Ge5Si2C (space group P3m1, No. 156), V_Ge^{0} (site 3 of 5), supercell size: 32 atoms | rev-vdW-DF2 | density of states within about 0.4 eV of the Fermi level 0.183 states/eV per atom